DFT results

Compound & Theory & Remark & Result \\
\hline
CH$_{3}$C(O)O(ads) → CH$_{2}$C(O)O(ads) + H(ads) on the Ru(10-11) surface & harmonic transition-state theory on optB88-vdW//rev-vdW-DF2 & the same calculation in rev-vdW-DF2 missed its lab check on barriers & 200 °C forward rate constant, log10(k/s⁻¹) 4.2; 300 °C forward rate constant, log10(k/s⁻¹) 5.5; 400 °C forward rate constant, log10(k/s⁻¹) 6.4; 300 °C reverse rate constant per site at unit coverages, log10(k/s⁻¹) 5.8 \\
Langmuir–Hinshelwood step Zn(C$_{2}$H$_{5}$)$_{2}$* + MoF$_{5}$* → Zn(C$_{2}$H$_{5}$)$_{2}$F* + MoF$_{4}$* on Mo(110) & harmonic transition-state theory on optB88-vdW//rev-vdW-DF2 & the same calculation in rev-vdW-DF2 missed its lab check on barriers; no saddle, as the path falls straight to the products & lg(k$_{f}$/s⁻¹) at 200 °C, site-normalised, unit coverages 13.0; lg(k$_{f}$/s⁻¹) at 300 °C, site-normalised, unit coverages 12.9; lg(k$_{f}$/s⁻¹) at 400 °C, site-normalised, unit coverages 12.8 \\